Compound & Symmetry & Functional & Remark & Result \\
\hline
Ga$_{2}$Fe$_{2}$YB & P4/mmm & r2SCAN & - & field gradient Vzz (Y) -4.83 ×10²¹ V/m²; field gradient's asymmetry (Y) 0.39; field gradient Vzz (Fe) -6.01 ×10²¹ V/m²; field gradient's asymmetry (Fe) 0.29; field gradient Vzz (Ga) 0.28 ×10²¹ V/m²; field gradient's asymmetry (Ga) 0.54 \\
Ge$_{2}$Ta$_{2}$O$_{12}$S & Cc & r²SCAN shifted to the HSE06 gap & - & refractive index at 589 nm (nearly perpendicular to the bc plane) 1.73; refractive index at 589 nm (along b) 1.76; refractive index at 589 nm (at 10° from c) 1.76 \\
ordered HfGa$_{0.5}$Al$_{2.5}$ & Pbam & r2SCAN & - & absorption of a small sphere in water (400 to 700 nm) 16 μm²/μm³; absorption of a small sphere in water (700 to 1350 nm) 4.6 μm²/μm³ \\
SnPt$_{5}$Sc$_{6}$ & P2/m & r2SCAN & - & mean Bader basin volume (Sc) 10.5 Å³; mean Bader basin volume (Pt) 26.9 Å³; mean Bader basin volume (Sn) 24.3 Å³ \\
PuLi$_{3}$O$_{4}$ & I4/mmm & r²SCAN shifted to the HSE06 gap & - & refractive index at long wavelengths 2.03; electronic permittivity 4.11; refractive index at 589 nm 2.09; birefringence at long wavelengths 0.196; birefringence at 589 nm 0.210; Abbe number 19 \\
MnMgF$_{5}$ & P2$_{1}$/c & HSE06 & - & sizes of the largest moments within atomic spheres (Mn) 3.24 μB \\
La2Rh4Bi3 & Cmce & r2SCAN & - & states at Fermi level with spin-orbit coupling 0.63 per eV per atom \\
Pt$_{5}$Ni$_{6}$W & Immm & r2SCAN & - & magnetisation 0.22 T; spin polarisation at Fermi level -39 % \\
K$_{7}$NbS$_{6}$O$_{24}$ & R$\bar{3}$ & r2SCAN & - & electrons per atom (filled shells, O 2p) 4.9; band centre from the valence band top (filled shells, O 2p) -2.59 eV \\
Rh$_{2}$MgSb & P4/mmm & r2SCAN & - & reflectance (450 nm) 54 %; reflectance (550 nm) 49 %; reflectance (633 nm) 52 %; reflectance (650 nm) 53 % \\
Mg3CrBr8 & C2/m & r²SCAN+U+rVV10 & - & nearest neighbours (Cr–Br) 2.55 Å; nearest neighbours (Mg–Br) 2.64 Å \\
thallium zinc phosphate (TlZnPO$_{4}$) & P2$_{1}$ & HSE06 & - & calculated band gap 5.09 eV \\
Fr2LiGaF6 & P-3m1 & r²SCAN shifted to the HSE06 gap & - & refractive index at 589 nm (across c) 1.52; refractive index at 589 nm (along c) 1.53 \\
TbCsSiS$_{4}$ & P2$_{1}$2$_{1}$2$_{1}$ & r²SCAN+rVV10 shifted to the HSE06 gap & 4f levels left out & onset of direct absorption at 1 per μm 4.15 eV; calculated onset above band gap 0.26 eV; onset of direct absorption at 10 per μm 4.51 eV; direct absorption at 589 nm 0.00 per μm; efficiency of an ideal solar cell 0.5 μm thick by direct absorption 0.0 % \\
ScAgTe$_{2}$O$_{8}$ & Cmmm & r2SCAN & - & electrons per atom (filled shells, Te 5p) 1.3; band centre from the Fermi level (filled shells, Te 5p) -7.43 eV; electrons per atom (filled shells, O 2p) 4.9; band centre from the Fermi level (filled shells, O 2p) -4.45 eV \\
Rh2AuGa2 & P4/mbm & r2SCAN & - & width of hyperbolic range 0.00 eV; mean interband ε2 from 800 to 2500 nm 32 \\
FeKB$_{4}$O$_{6}$F$_{3}$ & P2$_{1}$/c & r²SCAN+U & - & mean Bader charge (K) 0.92 e; mean Bader charge (Fe) 1.55 e; mean Bader charge (B) 2.45 e; mean Bader charge (O) -1.61 e; mean Bader charge (F) -0.87 e \\
Fe4Ni15Sb & P4/mmm & r2SCAN & - & nearest neighbours (Ni–Ni) 2.46 Å; nearest neighbours (Fe–Ni) 2.48 Å; nearest neighbours (Ni–Sb) 2.52 Å \\
RhCo$_{2}$Zr$_{3}$ & P4/mmm & r2SCAN & - & bulk modulus 148 GPa \\
Au$_{9}$Ni$_{4}$Zr$_{11}$ & Cmmm & r2SCAN & - & mean Bader charge (Zr) 1.58 e; mean Bader charge (Ni) -1.07 e; mean Bader charge (Au) -1.46 e \\
lead dioxide (PbO$_{2}$) & Pnma & HSE06+SOC & - & mean electron effective mass 0.13 m_e \\
ordered In$_{0.5}$Al$_{0.5}$F$_{2}$ & I4/mcm & r2SCAN & - & mean Bader basin volume (In) 25.6 Å³; mean Bader basin volume (Al) 3.0 Å³; mean Bader basin volume (F) 13.4 Å³ \\
Pb2InNpBr8 & P2/m, no. 10 & r²SCAN+rVV10 & - & electron density of states mass 12 m_e; effective density of conduction states at 300 K 1.1e+21 per cm³; distance to the next conduction band of its spin 0.00 eV; hole mass 2.6 m_e; hole density of states mass 4.4 m_e; effective density of valence states at 300 K 2.3e+20 per cm³ \\
Nb$_{2}$La$_{2}$O$_{5}$Se$_{2}$ & I4/mmm & r2SCAN & - & states at the Fermi level per eV per atom of its element (La 5d) 0.050; states at the Fermi level per eV per atom of its element (La 4f) 0.046; states at the Fermi level per eV per atom of its element (Nb 4d) 0.79; states at the Fermi level per eV per atom of its element (O 2p) 0.052; states at the Fermi level per eV per atom of its element (Se 4p) 0.014 \\
Fe$_{2}$Pr$_{2}$O$_{3}$S$_{2}$ & I4/mmm & r2SCAN & - & net moment without 4f moments 0.00 μB per formula unit \\
ZnLuRbSe$_{3}$ & Cmcm & r²SCAN+rVV10 shifted to the HSE06 gap & - & refractive index at long wavelengths 2.31; electronic permittivity 5.33; refractive index at 589 nm 2.43; birefringence at long wavelengths 0.124; birefringence at 589 nm 0.153; Abbe number 14 \\
SrK$_{2}$F$_{4}$ & Pbam & r2SCAN & - & field gradient Vzz (K) 1.58 ×10²¹ V/m²; field gradient's asymmetry (K) 0.59; quadrupole coupling size (K) 2.30 MHz; highest NQR line (K) 1.21 MHz; field gradient Vzz (Sr) 7.15 ×10²¹ V/m²; field gradient's asymmetry (Sr) 0.03 \\
Mo$_{3}$Zr & P4/mmm & r2SCAN & - & volume 17.0 Å³/atom \\
Li$_{2}$MnVP$_{2}$O$_{8}$ & P2$_{1}$/m & HSE06 & - & sizes of the largest moments within atomic spheres (Mn) 4.25 μB; sizes of the largest moments within atomic spheres (V) 2.28 μB \\
La$_{6}$SbAs$_{3}$S$_{2}$ & C2/m & r²SCAN+rVV10 & - & permittivity at 633 nm (ε1) 7.9; permittivity at 633 nm (ε2) 4.7 \\
PtN$_{2}$S$_{2}$ & C2/m & r²SCAN+rVV10 & - & cohesive energy with spin-orbit coupling 4.52 eV/atom \\
RaAlSi5O2N7 & P1 & r²SCAN shifted to the HSE06 gap & - & refractive index at long wavelengths 1.91; electronic permittivity 3.65; refractive index at 589 nm 1.94; birefringence at long wavelengths 0.025; birefringence at 589 nm 0.026; Abbe number 48 \\